First-principles data

When the removal of one surface atom as SiCl3(g) on initially bare Si(111), with adatoms and rest atoms (2×2), after adsorbing 5.9 HCl per nm² (1.53 nm² cell) is calculated with r2SCAN+rVV10 (remark: not checked against measurements; a rebuilt layer, which a real surface needn't reach; an upper bound), the removal energy of the most easily removed site found, with surface species providing any ligands is 3.10 eV.

When the removal of one surface atom as SiBr(g) on H-passivated 4H-SiC(0001̄), one H per surface C, after H→Br exchange of 12.2 atoms per nm² (0.98 nm² supercell) is calculated with RPBE//r2SCAN+rVV10 (remark: not checked against measurements; a rebuilt layer, which a real surface needn't reach; an upper bound; on the hexagonally stacked one of this polytype's two terraces), the removal energy of the most easily removed site found, with surface species providing any ligands is 3.02 eV.

We ran r2SCAN+rVV10 on the removal of one surface atom as GaCl3(g) on initially clean GaAs(110) with 6.7 adsorbed HCl molecules per nm² (1.35 nm² supercell) (remark: not checked against measurements; a rebuilt layer, which a real surface needn't reach; an upper bound) and found that its removal energy of the most easily removed site found, with surface species providing any ligands is 2.93 eV.

When the removal of one surface atom as GeH2(g) on initially bare Si0.5Ge0.5(100), with buckled dimers (p(2×2)), after adsorbing 8.2 H per nm² (1.23 nm² cell) is calculated with rev-vdW-DF2//r2SCAN+rVV10 (remark: not checked against measurements; a rebuilt layer, which a real surface needn't reach; an upper bound; one random arrangement of the alloy), the removal energy of the most easily removed site found, with surface species providing any ligands is 3.51 eV.

We ran HSE06//r2SCAN+rVV10 on the removal of one surface atom as GeHCl2(g) on H-terminated Ge(110) (one H per top Ge atom) with 2.9 HCl per nm² adsorbed (1.36 nm² supercell) (remark: not checked against measurements; a rebuilt layer, which a real surface needn't reach; an upper bound) and found that its removal energy of the most easily removed site found, with surface species providing any ligands is 2.45 eV.

When the removal of one surface atom as Cu(g) on clean Cu(100) surface after uptake of 3.9 F atoms/nm² (1.01 nm² supercell) is calculated with rev-vdW-DF2//r2SCAN+rVV10 (remark: not checked against measurements; an upper bound), the removal energy of the most easily removed site found, with surface species providing any ligands is 3.67 eV.

We ran RPBE//r2SCAN+rVV10 on the removal of one surface atom as GaF3(g) on GaN(101̄0):F,H (one F per top Ga, one H per top N) with 2.0 N nm⁻² each swapped for 3 F (0.99 nm² supercell) (remark: not checked against measurements; a rebuilt layer, which a real surface needn't reach; an upper bound) and found that its removal energy of the most easily removed site found, with surface species providing any ligands is 0.64 eV.

We ran HSE06//r2SCAN+rVV10 on the removal of one surface atom as NH3(g) on β-Si₃N₄(0001) surface with OH and NH densities of 6.0 and 6.0 per nm², after 1.3 HCl per nm² were adsorbed (1.50 nm² supercell) (remark: not checked against measurements; a rebuilt layer, which a real surface needn't reach; an upper bound; the starting surface has a lower form) and found that its removal energy of the most easily removed site found, with surface species providing any ligands is 3.41 eV.

When the removal of one surface atom as H2O(g) on initially bare Cu2O(111), after adsorbing 7.3 HBr per nm² (1.24 nm² cell) is calculated with RPBE//r2SCAN+rVV10 (remark: not checked against measurements; a rebuilt layer, which a real surface needn't reach; an upper bound), the removal energy of the most easily removed site found, with surface species providing any ligands is -0.04 eV.

When the removal of one surface atom as NO(g) on initially bare ZrN(100), after adsorbing 7.2 O per nm² (0.84 nm² cell) is calculated with RPBE//r2SCAN+rVV10 (remark: not checked against measurements; a rebuilt layer, which a real surface needn't reach; an upper bound; the slab may be too thin), the removal energy of the most easily removed site found, with surface species providing any ligands is 7.04 eV.

We ran rev-vdW-DF2//r2SCAN+rVV10 on the removal of one surface atom as RhCl3(g) on clean Rh(100) surface after uptake of 13.9 Cl atoms/nm² (1.15 nm² supercell) (remark: not checked against measurements; a rebuilt layer, which a real surface needn't reach; an upper bound; its electronic state is in doubt; r2SCAN+rVV10's magnetism here may be an artefact) and found that its removal energy of the most easily removed site found, with surface species providing any ligands is 3.10 eV.

We ran RPBE//r2SCAN+rVV10 on the removal of one surface atom as SrF2(g) on hydroxylated, reconstructed tetragonal SrTiO₃(001) with a SrO termination, twofold Sr-bridging OH and lattice OH, after adsorbing 6.6 HF per nm² (1.21 nm² supercell) (remark: not checked against measurements; a rebuilt layer, which a real surface needn't reach; an upper bound) and found that its removal energy of the most easily removed site found, with surface species providing any ligands is 2.64 eV.